First-principles data

Within r2SCAN+D3(BJ), W3MoSe6Te2 (Pm) is found to have a mass per unit volume of 8.708 g cm⁻³, an average nearest-neighbor distance of 2.559 Å, a unit cell dimension a of 5.807 Å, a unit-cell parameter b of 3.359 Å, a cell length c of 13.46 Å and an angle between the a and c axes of the conventional cell of 90.83 °.

Within DFT-PBE, Al3Ag (P4/mmm, No. 123) (with -1% equibiaxial strain applied parallel to (001)) is found to have a density of states N(E) averaged over approximately EF ± 0.4 eV of 0.344 states/eV per atom.